DFT results

According to GGA-PBEsol, Mo₂TiSi₆ (No. 21) has a density of states within about 0.2 eV of the Fermi level of 0.390 states/eV per atom.
According to PBE+D3, Rb2Zn3GeAs4 (C222) (remark: doubtful) has a density of states within about 0.2 eV of the Fermi level of 0.115 states/eV per atom.